Computed values

| Formula | Symmetry | System | Method | Result |
|---|---|---|---|---|
| LaPd2Ga3 | P6/mmm | - | r2SCAN meta-GGA | 300 K resistivity of 8-nm-wide square nanowires from r2SCAN, corrected for spin-orbit interaction where applicable 29.4 μΩ·cm; r2SCAN Drude scattering time τ of electrons at 300 K, including any SOC correction 7.9 fs; Ziman resistivity ρe-ph at T = 77 K (r²SCAN plus SOC correction, if any) 3.72 μΩ·cm; Drude plasma frequency from r2SCAN, SOC-corrected where applicable 5.72 eV; d ln ρe-ph/dT at T = 300 K (r2SCAN, SOC-corrected where applicable) 0.348 % per K; resistivity anisotropy ρ_max/ρ_min (r2SCAN, with any spin-orbit correction) 1.01 |
| cubic Zr3NbC4 | Pm-3m | spin-orbit: if heavy | r2SCAN meta-GGA | 300 K resistivity of 8-nm-wide square nanowires from r2SCAN, corrected for spin-orbit interaction where applicable 33.1 μΩ·cm |
| TiNb4Mo3 | Pmmm | - | r2SCAN meta-GGA | 300 K resistivity of 8-nm-wide square nanowires from r2SCAN, corrected for spin-orbit interaction where applicable 21.1 μΩ·cm; r2SCAN Drude scattering time τ of electrons at 300 K, including any SOC correction 7.2 fs; Ziman resistivity ρe-ph at T = 77 K (r²SCAN plus SOC correction, if any) 2.64 μΩ·cm; Drude plasma frequency from r2SCAN, SOC-corrected where applicable 5.99 eV; d ln ρe-ph/dT at T = 300 K (r2SCAN, SOC-corrected where applicable) 0.368 % per K; resistivity anisotropy ρ_max/ρ_min (r2SCAN, with any spin-orbit correction) 1.91 |
| orthorhombic RbAg3In2 | Cmcm | - | r2SCAN meta-GGA | 300 K resistivity of 8-nm-wide square nanowires from r2SCAN, corrected for spin-orbit interaction where applicable 38.6 μΩ·cm; r2SCAN Drude scattering time τ of electrons at 300 K, including any SOC correction 9.0 fs; Ziman resistivity ρe-ph at T = 77 K (r²SCAN plus SOC correction, if any) 11.20 μΩ·cm; Drude plasma frequency from r2SCAN, SOC-corrected where applicable 3.34 eV; d ln ρe-ph/dT at T = 300 K (r2SCAN, SOC-corrected where applicable) 0.339 % per K; electrical resistivity anisotropy ratio (max/min) 10.33 |
| tetragonal ZrNb4C4 | I4/m | - | r2SCAN meta-GGA | 300 K resistivity of 8-nm-wide square nanowires from r2SCAN, corrected for spin-orbit interaction where applicable 32.0 μΩ·cm; r2SCAN Drude scattering time τ of electrons at 300 K, including any SOC correction 6.7 fs; Ziman resistivity ρe-ph at T = 77 K (r²SCAN plus SOC correction, if any) 3.99 μΩ·cm; Drude plasma frequency from r2SCAN, SOC-corrected where applicable 4.34 eV; d ln ρe-ph/dT at T = 300 K (r2SCAN, SOC-corrected where applicable) 0.434 % per K; electrical resistivity anisotropy ratio (max/min) 2.09 |
| monoclinic Ba5YO6 | C2/m | - | r2SCAN meta-GGA | 300 K resistivity of 8-nm-wide square nanowires from r2SCAN, corrected for spin-orbit interaction where applicable 91.1 μΩ·cm; r2SCAN Drude scattering time τ of electrons at 300 K, including any SOC correction 13.0 fs; Ziman resistivity ρe-ph at T = 77 K (r²SCAN plus SOC correction, if any) 7.96 μΩ·cm; Drude plasma frequency from r2SCAN, SOC-corrected where applicable 2.55 eV; d ln ρe-ph/dT at T = 300 K (r2SCAN, SOC-corrected where applicable) 0.382 % per K; electrical resistivity anisotropy ratio (max/min) 2.14 |
| tetragonal LiZr2Rh3 | P4/mmm | spin-orbit: if heavy | r2SCAN meta-GGA | 300 K resistivity of 8-nm-wide square nanowires from r2SCAN, corrected for spin-orbit interaction where applicable 34.9 μΩ·cm |
| Ti3ZnN | Cmcm | - | r2SCAN meta-GGA | 300 K resistivity of 8-nm-wide square nanowires from r2SCAN, corrected for spin-orbit interaction where applicable 28.9 μΩ·cm; r2SCAN Drude scattering time τ of electrons at 300 K, including any SOC correction 10.5 fs; phonon-limited electrical resistivity at 77 K from the Ziman formula 4.48 μΩ·cm; Drude plasma frequency from r2SCAN, SOC-corrected where applicable 3.25 eV; d ln ρe-ph/dT at T = 300 K (r2SCAN, SOC-corrected where applicable) 0.401 % per K; resistivity anisotropy ρ_max/ρ_min (r2SCAN, with any spin-orbit correction) 6.02 |